crystal; space group; theory; net magnetic moment μ [μB per atom]
Sc6Fe17Ga6Sb; Fm-3m; DFT-r2SCAN; 1.45